Calculated properties

Crystal, Symmetry, System, Functional, Remark, Result
"polar orthorhombic (Pca21) Hf0.5Zr0.5O2 with La on 6.25% of the cation sites, compensating vacancies on 1.56% of the O sites and uncompensated vacancies on 3.12% of the O sites", -, "stress-free, one quasi-random Hf15Zr15La2O61 cell, single domain, axis 1 the long one and 3 along the polarization as counted from fluorite", r2SCAN+rVV10, not checked against measurements, piezoelectric tensor component e33 -1.71 C/m2; piezoelectric tensor component e31 -1.42 C/m2; piezoelectric tensor component e32 -1.67 C/m2; piezoelectric tensor component e15 -0.28 C/m2; piezoelectric tensor component e24 0.54 C/m2
indium gallium zinc oxide, "P2/m, #10", "W replacing In paired with an O interstitial, q = +1 defect on the In lattice site with d(In–O) = 2.17–2.23 Å (×6), Ga/Zn row-ordered model", r²SCAN, "such values missed their lab check, which had only other elements", "mean initial-state In 3d binding energy shift of 2 atoms at 2.6 Å from the defect centre, relative to the pristine crystal 0.77 eV; initial-state chemical shift of the zinc 2p binding energy for one atom 3.0 Å from the centre of the defect, referenced to the perfect lattice 0.37 eV; initial-state chemical shift of the zinc 2p binding energy for one atom 3.1 Å from the centre of the defect, referenced to the perfect lattice 0.38 eV; initial-state chemical shift of the gallium 2p binding energy for one atom 3.9 Å from the centre of the defect, referenced to the perfect lattice 0.18 eV"